Computed values

Within HSE, a (001)-oriented surface of IrSbP in P2₁/c (11.5 Å thick film) is found to have a work function of 4.79 eV.